First-principles data

## hexagonal Ta2Nb2MoP5 (space group P-6m2, No. 187), neutral point defect Mo(i), 30-atom cell, from the pure elements
r²SCAN+SOC results
remark: doubtful: it includes the strain energy of another functional's geometry
defect formation enthalpy ΔHf: 6.30 eV

## hexagonal Sc4InBiN2 (space group P-6m2, No. 187), neutral point defect V(Sc) (site 1 of 2), 32-atom cell, from the pure elements
r2SCAN results
remark: doubtful
defect formation enthalpy ΔHf: 2.19 eV

## trigonal MgPb2Se3 (space group P-3m1, No. 164), neutral point defect V(Se) (site 3 of 4), 48-atom cell, from the pure elements
PET-OMat-S (machine-learned potential) results
defect formation enthalpy ΔHf: 1.97 eV

## tetragonal Ti8CO4 (space group P-4m2, No. 115), neutral point defect Ti(i), 26-atom cell, from the pure elements
LDA results
remark: doubtful: it includes the strain energy of another functional's geometry
defect formation enthalpy ΔHf: 4.24 eV

## BaScIrO6 (space group P312), neutral Ir interstitial, 27-atom cell, from the pure elements
LDA results
remark: doubtful: it includes the strain energy of another functional's geometry
defect formation enthalpy ΔHf: -0.82 eV

## tetragonal Ba5Sr4 (space group I4/mmm, No. 139), neutral point defect H(i), 27-atom cell, Ba-rich
PBEsol results
defect formation enthalpy ΔHf: -0.70 eV

## monoclinic Na6CdGe2 (space group C2/m, No. 12), neutral point defect V(Cd), 36-atom cell, from the pure elements
r2SCAN results
defect formation enthalpy ΔHf: 1.30 eV

## tetragonal TaPd6Te (space group P4/mmm, No. 123), neutral point defect V(Pd) (next to 8 Pd and 4 Te), 32-atom cell, from the pure elements
r2SCAN results
defect formation enthalpy ΔHf: 0.48 eV

## Hf8C4N3 (space group C2/m), neutral O interstitial, 30-atom cell, from the pure elements
PBEsol results
defect formation enthalpy ΔHf: -4.98 eV

## hexagonal Hf5Ge3N (space group P63/mcm, No. 193), neutral point defect V(Ge), 36-atom cell, from the pure elements
HSE06 results
remark: doubtful: it includes the strain energy of another functional's geometry
defect formation enthalpy ΔHf: 3.71 eV

## tetragonal La12Y3In (space group P4/mmm, No. 123), neutral point defect In(i), 32-atom cell, from the pure elements
r2SCAN results
defect formation enthalpy ΔHf: -0.10 eV

## monoclinic In2Al2N3P (space group Pm, No. 6), neutral point defect V(Al) (next to 3 N and 1 P), 32-atom cell, from the pure elements
r²SCAN+SOC results
remark: doubtful: it includes the strain energy of another functional's geometry
defect formation enthalpy ΔHf: 3.40 eV

## monoclinic BaMgAu2Zn2 (space group C2/m, No. 12), neutral point defect O(i), 24-atom cell, from the pure elements
MACE-MPA-0 (machine-learned potential) results
defect formation enthalpy ΔHf: -2.97 eV

## Ba3AlN3 (space group P63/m), neutral Ba vacancy, 42-atom cell, from the pure elements
r2SCAN results
defect formation enthalpy ΔHf: 4.82 eV

## triclinic BaBiSe3 (space group P-1, No. 2), neutral point defect Ba(i), 30-atom cell, from the pure elements
PBEsol results
defect formation enthalpy ΔHf: -1.10 eV

## orthorhombic Ni6GaAl5 (space group Cmmm, No. 65), neutral point defect V(Al) (site 3 of 3), 36-atom cell, from the pure elements
optPBE-vdW results
remark: doubtful: it includes the strain energy of another functional's geometry
defect formation enthalpy ΔHf: 2.18 eV

## cubic Zr7In (space group Fm-3m, No. 225), neutral point defect Zr(i), 32-atom cell, In-rich
PET-OMAD-S (machine-learned potential) results
defect formation enthalpy ΔHf: 3.28 eV

## monoclinic ordered Sn0.25Si0.25Ge0.5 (space group Pm, No. 6), neutral point defect V(Sn) (next to 3 Ge and 1 Sn), 32-atom cell, from the pure elements
r²SCAN+rVV10 results
defect formation enthalpy ΔHf: 2.38 eV

## tetragonal TlCdF2Cl (space group P4mm, No. 99), neutral point defect V(Cd), 30-atom cell, from the pure elements
HSE06 results
remark: doubtful: it includes the strain energy of another functional's geometry
defect formation enthalpy ΔHf: 3.75 eV

## tetragonal La4AgAl (space group P4/mmm, No. 123), neutral point defect Ag(La) (next to 4 Ag, 1 Al and 9 La), 24-atom cell, from the pure elements
BEEF-vdW results
remark: doubtful: it includes the strain energy of another functional's geometry
defect formation enthalpy ΔHf: -0.07 eV

## ZrSnSe4, neutral point defect V(Se) (site 2 of 3) in a sheet, 36-atom cell, from the pure elements
SevenNet-l3i5 (machine-learned potential) results
defect formation enthalpy ΔHf: 1.49 eV

## hexagonal Ba3Sr2Sb3 (space group P63/mcm, No. 193), neutral point defect V(Sb), 32-atom cell, from the pure elements
HSE06 results
remark: doubtful: it includes the strain energy of another functional's geometry
defect formation enthalpy ΔHf: 3.57 eV

## Zn3SSe2 (space group P3m1), neutral H interstitial, 36-atom cell, from the pure elements
HSE06 results
remark: doubtful: it includes the strain energy of another functional's geometry
defect formation enthalpy ΔHf: 2.58 eV

## orthorhombic RbPS3 (space group Immm, No. 71), neutral point defect V(S) (3-fold site), 40-atom cell, from the pure elements
r2SCAN results
defect formation enthalpy ΔHf: 1.07 eV

## monoclinic ordered CdS0.5Se0.5 (space group Cm, No. 8), neutral point defect V(Cd) (site 2 of 4), 32-atom cell, from the pure elements
PBEsol results
defect formation enthalpy ΔHf: 3.71 eV

## hexagonal Y8CoIn3 (space group P63mc, No. 186), neutral point defect Y(i), 24-atom cell, from the pure elements
BEEF-vdW results
remark: doubtful: it includes the strain energy of another functional's geometry
defect formation enthalpy ΔHf: 3.33 eV

## orthorhombic MgIrP (space group Pnma, No. 62), neutral point defect V(P), 24-atom cell, from the pure elements
r2SCAN results
defect formation enthalpy ΔHf: 1.06 eV

## monoclinic Ga5AlAs3Sb3 (space group Cm, No. 8), neutral point defect F(i), 36-atom cell, from the pure elements
r2SCAN results
defect formation enthalpy ΔHf: -2.69 eV

## monoclinic ordered Ga0.75Al0.25P0.375As0.625 (space group Pm, No. 6), neutral point defect V(As) (site 1 of 5), 32-atom cell, from the pure elements
vdW-DF-cx results
remark: doubtful: it includes the strain energy of another functional's geometry
defect formation enthalpy ΔHf: 2.74 eV

## trigonal Pt2Al3 (space group P-3m1, No. 164), neutral point defect V(Pt), 45-atom cell, Pt-rich
SCAN results
remark: doubtful: it includes the strain energy of another functional's geometry
defect formation enthalpy ΔHf: 3.82 eV

## tetragonal Nb2CrRuN2 (space group P4mm, No. 99), neutral point defect Ru(Cr), 24-atom cell, from the pure elements
PBEsol results
defect formation enthalpy ΔHf: 0.76 eV

## La12Y3Sc (space group P4/mmm), neutral Y-on-La antisite (site 5 of 5), 32-atom cell, from the pure elements
PBEsol results
defect formation enthalpy ΔHf: 0.07 eV